Calculated properties

With GGA-PBEsol, we obtain for a neutral Se-on-S antisite (Se(S)) (site 1 of 3) in a sheet of Hf1 S1 Se1 (27-atom simulation cell, with respect to the elemental phases) (remark: doubtful: it includes the strain energy of another functional's geometry) an E_form of 0.44 eV. Calculations on a neutral Zn-on-Mo antisite (Zn(Mo)) in Ba2 Mo1 O6 Zn1 [Fm-3m] (40-atom simulation cell, with respect to the elemental phases) with r²SCAN yield an E_form of 10.09 eV. With GGA-PBEsol, we obtain for a neutral vacancy on the S sublattice (V(S)) (next to 6 Pb) in Cd1 Pb2 S2 Se1 [P3m1] (24-atom simulation cell, with respect to the elemental phases) an E_form of 2.00 eV. Calculations on a neutral F interstitial (F(i)) in ordered Ga0.4Al0.6As [Cm] (30-atom simulation cell, with respect to the elemental phases) with SevenNet-0+D3(BJ) (machine-learned potential) yield an E_form of -2.25 eV. With GGA-PBE, we obtain for a neutral Ga vacancy in Cu2GaAlO4 [P2/m] (32-atom cell, from the pure elements) an E_form of 5.51 eV. With PET-OMat-S (machine-learned potential), we obtain for a neutral vacancy on the Nb sublattice (V(Nb)) in ordered LiTa0.5Nb0.5O3 [R3] (40-atom simulation cell, with respect to the elemental phases) an E_form of 16.44 eV. Calculations on a neutral Cu interstitial (Cu(i)) in O1 S1 Th1 [P4/nmm] (24-atom simulation cell, with respect to the elemental phases) with GGA-PBEsol yield an E_form of 1.78 eV. Calculations on a neutral Al-on-In antisite in In2GaAlO6 [P-6m2] (30-atom cell, from the pure elements) with MACE-MPA-0+D3(BJ) (machine-learned potential) yield an E_form of -2.85 eV. Calculations on a neutral vacancy on the C sublattice (V(C)) in C1 Ge4 Si1 [P3m1] (24-atom simulation cell, with respect to the elemental phases) with MACE-MPA-0 (machine-learned potential) yield an E_form of -0.94 eV. With GGA-PBEsol, we obtain for a neutral Hf self-interstitial (Hf(i)) in t-HfO2 (48-site supercell, μ_O at the O-rich limit) an E_form of 14.88 eV. Calculations on a neutral B self-interstitial (B(i)) in B1 C1 V1 [P-6m2] (36-atom simulation cell, with respect to the elemental phases) with DFT-LDA yield an E_form of 2.72 eV. Calculations on a neutral O self-interstitial (O(i)) in α-PbO2-type GeO2 (24-site supercell, μ_Ge at the Ge-rich limit) with GGA-PBEsol yield an E_form of 6.57 eV. Calculations on a neutral vacancy on the Fe sublattice (V(Fe)) in Fe2 S3 [R-3c] (30-site supercell, μ_Fe at the Fe-rich limit) with GGA-PBE (remark: doubtful) yield an E_form of 1.97 eV. Calculations on a neutral Sb-on-As antisite (Sb(As)) (site 2 of 2) in ordered GaAs0.5Sb0.5 [Pmm2] (24-atom simulation cell, with respect to the elemental phases) with GGA-PBE yield an E_form of 0.43 eV. Calculations on a neutral Al-on-Ga antisite (Al(Ga)) in ordered Al0.5Ga0.5N [R-3m] (28-atom simulation cell, with respect to the elemental phases) with GGA-PBE yield an E_form of -2.47 eV. Calculations on a neutral H interstitial (H(i)) in As3 Rb1 Zn4 [P4/mmm] (32-atom simulation cell, with respect to the elemental phases) with WC (remark: doubtful: it includes the strain energy of another functional's geometry) yield an E_form of 0.71 eV. With DFT-LDA, we obtain for a neutral Ge-on-Si antisite in SnSiGe2 [R3m] (28-atom cell, from the pure elements) (remark: doubtful: it includes the strain energy of another functional's geometry) an E_form of -0.21 eV. Calculations on a neutral vacancy on the Mo sublattice (V(Mo)) in Ba2 Ca1 Mo1 O6 [I4/m] (40-atom simulation cell, with respect to the elemental phases) with r²SCAN (remark: doubtful: it includes the strain energy of another functional's geometry) yield an E_form of 17.63 eV. With optB86b-vdW, we obtain for a neutral B vacancy in BNbO4 [I41/amd] (36-atom cell, from the pure elements) (remark: doubtful: it includes the strain energy of another functional's geometry) an E_form of 11.08 eV. Calculations on a neutral Ge vacancy (site 5 of 5) in SnGe5 [P3m1] (24-atom cell, Ge-rich) with r²SCAN yield an E_form of 1.61 eV. With r²SCAN, we obtain for a neutral vacancy on the O sublattice (V(O)) in Ca1 O1 [I4/mmm] (+3% biaxial (001) strain, 32-atom supercell, O-rich conditions) an E_form of 7.04 eV. With GGA-PBE, we obtain for a neutral C interstitial (C(i)) in Pt [R-3m] (27-atom supercell at +2.4% equibiaxial strain parallel to (111), pure elements as reservoirs) (remark: doubtful: it includes the strain energy of another functional's geometry) an E_form of 2.33 eV. Calculations on a neutral F interstitial (F(i)) in C1 Ge1 Si4 [P3m1] (24-atom simulation cell, with respect to the elemental phases) with DFT-LDA (remark: doubtful: it includes the strain energy of another functional's geometry) yield an E_form of -3.05 eV. With DFT-LDA, we obtain for a neutral Cu interstitial (Cu(i)) in ordered W0.25Mo0.75S0.25Se1.75 [P3m1] (36-atom simulation cell, with respect to the elemental phases) (remark: doubtful: it includes the strain energy of another functional's geometry) an E_form of 1.28 eV.